Simulation summary

tetragonal zircon BVO (I4_1/amd, tetragonal)
functional: r2SCAN+D4
pressure derivative of the average refractive index (dn/dP): 5.34 10⁻³ per GPa
highest photoelastic stress coefficient: 38.8 per TPa
max. AOFM for longitudinal acoustic waves: 9.18 10⁻¹⁵ s³/kg
maximum Brillouin figure of merit n⁷p²/(ρv): 448.8 10⁻⁹ m² s/kg

OsFeSi4 (Cmce, orthorhombic), temperature: 300
functional: hybrid DFT (HSE06)
κL,c (300 K, BTE, HSE06): 19.47 W m-1 K-1

InNb3TiZr (P4mm, tetragonal)
functional: r2SCAN+rVV10
net spin moment: 0.00 μB per atom

KNbB2O6 (R-3, rhombohedral), (0001) surface plane
functional: DFT (r2SCAN)
IP: 4.95 eV

Na3LuAt6 (C2/m), wavelength: 193
functional: HSE06 with independent particles, at long wavelengths
static refractive index (HSE06, independent-particle approximation): 2.02
zero-frequency IPA birefringence from the HSE06 band structure: 0.020

Ba3GaN3 (P21/c), temperature: 900, bands: hse06, carriers: electrons, doping: 19
functional: AMSET without the carriers' screening of phonons (r2SCAN's bands fitted to HSE06's, with spin-orbit coupling)
thermoelectric power from AMSET for 10¹⁹ electrons/cm³ at 900 K: -530 μV/K
(S²σ)_max (n-type, T = 900 K, AMSET): 3.3 μW/(cm K²)
(S²σ)_max along the best-performing axis (n-type, T = 900 K, AMSET): 5.3 μW/(cm K²)
best-to-worst-axis S²σ ratio at 900 K from AMSET, at the electron concentration that maximizes the best-axis S²σ: 3.3
maximum n-type thermoelectric figure of merit at 900 K for an assumed κL: 0.27

AlGaNi2 (Fm-3m, cubic), spin-orbit: if heavy
functional: phonons alone in r2SCAN, at 300 K
phonon-limited electrical resistivity at room temperature (r2SCAN, including any spin-orbit correction): 7.22 micro-ohm cm
conduction-electron mean free path at room temperature calculated with r2SCAN plus any correction for spin-orbit interaction: 13.8 nm

Mg5SiSb (P4/mmm, tetragonal), (112) surface plane
functional: DFT (r2SCAN)
specific surface energy: 0.41 J/m^2

MgSiO3 (Pbcn)
functional: hybrid DFT (HSE06)
theoretical minimum vertical gap between the valence and conduction bands: 6.63 eV
experimental value: MgSiO3 (enstatite, Pbca): band gap = 8.8 eV (300 K, normal-incidence specular reflectance)

InIr2Ta2Sb (I-42d, tetragonal)
functional: hybrid DFT (HSE06)
theoretical VBM–CBM gap: 1.40 eV

ZrNb2C3 (P-3m1)
functional: DFT (r2SCAN)
density ρ: 7.34 g/cm³
formation energy with respect to competing phases: 5 meV per atom
E_coh: 7.68 eV/atom
density of states at the Fermi energy: 0.27 per eV per atom

aluminum antimonide, temperature: 300, bands: hse06, carriers: electrons, doping: 19
functional: strained cells' levels (r2SCAN, without spin-orbit coupling)
deformation potential constant E1 for electrons: 2.3 eV

MgHfO3 (R3c)
functional: DFT (r2SCAN)
compression modulus: 172 GPa

ThZnSbN (P4/nmm), temperature: 300
functional: Boltzmann equation in the hybrid HSE06
remark: k-mesh untested
average κL at room temperature (HSE06, BTE): 4.61 W m-1 K-1
smallest eigenvalue of κ_lat (HSE06, phonon BTE, T = 300 K): 1.56 W m-1 K-1
anisotropy factor κ_lat(max)/κ_lat(min) at room temperature from the BTE with the HSE06 hybrid functional: 3.94

Al2Zn15Y2 (R-3m, rhombohedral)
functional: phonons alone in r2SCAN, at 300 K
mean free path of conduction electrons at room temperature with the r2SCAN meta-GGA: 16.0 nm

Cu2PbGeS4 (I-42m, tetragonal)
functional: hybrid DFT (HSE06)
atomic volume: 21.3 A^3/atom

Sc3AsSe3 (Pm-3m, cubic), temperature: 300
functional: Boltzmann equation in r2SCAN
r2SCAN average phonon linewidth-to-frequency ratio at room temperature: 1.3 %
fraction of the phonon thermal conductivity carried by interband tunneling at room temperature (r2SCAN BTE): 2.48 %

KMnHTe (Cmcm)
functional: r2SCAN+rVV10
formation enthalpy: -0.55 eV/atom

Al3CaC3 (P6_3/mmc, hexagonal)
functional: DFT (r2SCAN)
difference in reflectivity between polarization directions at a wavelength of 555 nm: 11 points

Ni6CuO12 (I-4m2, tetragonal)
functional: DFT (r2SCAN)
density ρ: 5.35 g/cm³
formation energy with respect to competing phases: 20 meV per atom
E_coh: 4.38 eV/atom
density of states at the Fermi energy: 0.29 per eV per atom

Mo2V2O11 (P1, triclinic)
functional: r2SCANh, of the electrons alone, at long wavelengths
refractive index n: 2.232
optical birefringence: 0.509

KV3O12Se2 (Cm, monoclinic)
functional: DFT (r2SCAN)
net spin moment: 0.00 μB per atom

Ti3Sn7O20 (Cmmm)
functional: Boltzmann equation in r2SCAN
fraction of the phonon thermal conductivity carried by interband tunneling at room temperature (r2SCAN BTE): 5.15 %
ratio of the largest to the smallest principal lattice thermal conductivity at room temperature calculated with r2SCAN: 1.3
smallest principal value of the lattice thermal conductivity tensor at room temperature calculated with the r²SCAN functional: 14.57 W m-1 K-1
r2SCAN average phonon linewidth-to-frequency ratio at room temperature: 1.5 %
κl,avg (300 K, phonon BTE, r2SCAN): 16.18 W m-1 K-1

Li6GeSbSe2 (I4/mmm)
functional: r2SCAN, from the optical spectrum
intraband plasma frequency: 5.03 eV

TaAl2Dy4LiO12 (P-1, triclinic)
functional: hybrid DFT (HSE06)
remark: 4f levels left out
theoretical minimum vertical gap between the valence and conduction bands: 5.75 eV

strontium cyanamide (Pnnm, orthorhombic)
functional: r2SCAN+rVV10
static dielectric constant ε0: 7.2

Mg3B17N14 (P-6m2, hexagonal), (0001) surface plane
functional: DFT (r2SCAN)
specific surface energy: 0.06 J/m^2

TiP-type hafnium phosphide
functional: DFT (r2SCAN)
formation enthalpy: -1.44 eV/atom

Sn2In4ZnCdAs8 (P-42m, tetragonal)
functional: HSE06+D3
density ρ: 5.77 g/cm³

Ti2NbCN2 (P63mc)
functional: r2SCAN with the coupling to phonons
r2SCAN Sommerfeld coefficient: 13.36 mJ/(mol K²)

MgPdO3 (P-31c), (0001) surface
functional: r2SCAN+rVV10
specific surface energy: 0.88 J/m^2

CuCaLiSiS4 (Pc, monoclinic)
functional: DFT (r2SCAN)
net spin moment: 0.00 μB per atom